Simulation summary

At the PBEsol level, Nb2CP (P63/mmc) shows a volumetric mass density of 7.13 g/cc, an energy relative to competing phases of 7 meV atom⁻¹ and an electronic DOS g(E_F) of 0.33 per eV per atom. Experiment gives it a density of 7.09 g/cm³ (theoretical density from lattice parameters).
At the r²SCAN level, Ga2SrB2O7 (Cmcm) shows a volumetric mass density of 4.28 g/cc, an energy relative to competing phases of 2 meV atom⁻¹ and an atomization energy per atom of 5.85 eV atom⁻¹.
At the r²SCAN level, NiCs2Sb2 (Cmcm) shows a volumetric mass density of 4.97 g/cc, an energy relative to competing phases of 28 meV atom⁻¹ and an atomization energy per atom of 2.68 eV atom⁻¹.
At the r²SCAN level, TiZnN2 (Pna2_1) shows a volumetric mass density of 4.90 g/cc, an energy relative to competing phases of -57 meV atom⁻¹ and an atomization energy per atom of 4.99 eV atom⁻¹.
At the r²SCAN level, AlRh2Er2 (Immm) shows a volumetric mass density of 9.69 g/cc, an energy relative to competing phases of 3 meV atom⁻¹ and an electronic DOS g(E_F) of 0.47 per eV per atom.
According to r²SCAN, Sn2ZnO5 (Cmcm) has a volumetric mass density of 6.08 g/cc, an energy relative to competing phases of 85 meV atom⁻¹ and an atomization energy per atom of 4.50 eV atom⁻¹.
According to r²SCAN, Ta2LaGe2 (I4/mmm) has a volumetric mass density of 10.36 g/cc, an energy relative to competing phases of 21 meV atom⁻¹, an atomization energy per atom of 6.12 eV atom⁻¹ and an electronic DOS g(E_F) of 0.32 per eV per atom.
At the r2SCAN+U level, tetragonal WSrO4 shows a volumetric mass density of 6.33 g/cc and an energy relative to competing phases of -115 meV atom⁻¹. Experiment gives it a density of 6.372 g/cm³ (tetragonal, X-ray).
According to r2SCAN+rVV10, Cu5Pd2 (Cmmm) has a volumetric mass density of 10.18 g/cc, an energy relative to competing phases of 2 meV atom⁻¹, an atomization energy per atom of 4.32 eV atom⁻¹ and an electronic DOS g(E_F) of 0.33 per eV per atom.
At the r²SCAN level, LiCu3 (Cmmm) shows a volumetric mass density of 7.06 g/cc, an energy relative to competing phases of 29 meV atom⁻¹, an atomization energy per atom of 3.31 eV atom⁻¹ and an electronic DOS g(E_F) of 0.29 per eV per atom.
According to r²SCAN, PbLi3 (Fm-3m) has a volumetric mass density of 5.12 g/cc, an energy relative to competing phases of 1 meV atom⁻¹, an atomization energy per atom of 2.27 eV atom⁻¹ and an electronic DOS g(E_F) of 0.31 per eV per atom. In the lab, it shows a density of 5.06 g/cm³ (β-Li3Bi type, X-ray density, X-ray diffraction).
At the r2SCAN+rVV10 level, InRhSc (P-62m) shows a volumetric mass density of 7.92 g/cc, an energy relative to competing phases of 70 meV atom⁻¹, an atomization energy per atom of 4.99 eV atom⁻¹ and an electronic DOS g(E_F) of 0.63 per eV per atom.
According to r²SCAN, VHgAgO4 (C2) has a volumetric mass density of 7.07 g/cc, an energy relative to competing phases of 28 meV atom⁻¹ and an atomization energy per atom of 4.17 eV atom⁻¹.
According to r2SCAN+rVV10, GaSe (I4/mmm) has a volumetric mass density of 6.13 g/cc, an energy relative to competing phases of 227 meV atom⁻¹, an atomization energy per atom of 3.32 eV atom⁻¹ and an electronic DOS g(E_F) of 0.06 per eV per atom. In experiments on GaSe (hexagonal, P63/mmc), the density is 5.03 g/cm³.
According to r²SCAN, NbTa2C3 (P6_3/mmc) has a volumetric mass density of 12.19 g/cc, an energy relative to competing phases of 14 meV atom⁻¹, an atomization energy per atom of 8.20 eV atom⁻¹ and an electronic DOS g(E_F) of 0.34 per eV per atom.
At the r2SCAN+rVV10 level, GaCsS3 (P2_1/c) shows a volumetric mass density of 3.51 g/cc, an energy relative to competing phases of 13 meV atom⁻¹ and an atomization energy per atom of 3.62 eV atom⁻¹.